DFT results

formula	symmetry	case	functional	remark	binding energy (positive if they attract) [eV]
cubic Ir	Fm-3m	Ti–Ti solute pair (both atoms on Ir lattice sites), 108-site supercell, pair separation 3.81 Å, lattice-site separation 3.85 Å, 4 common host neighbors	RPBE on rescaled r2SCAN geometries	the same calculation in r2SCAN missed its lab check on indium's pairs in Cu and Ag; the interaction reaches far, so further shells and periodic images may matter	-0.065